Computed values

At the r2SCAN level, Al-site Mo in tetragonal CuAl$_2$ (I4/mcm) (structure: θ phase, supercell size: 96 sites) (remark: not checked against measurements) shows a site preference energy (by which it's more stable than Mo on Cu's site, in the Al-rich limit) of 0.22 eV.
At the r2SCAN level, interstitial N in Ir (Fm-3m) (108-site supercell) (remark: not checked against measurements) shows a site preference energy (by which it's more stable than N off-centre on a vacant Ir site, with any replaced atom going to the bulk) of 0.85 eV.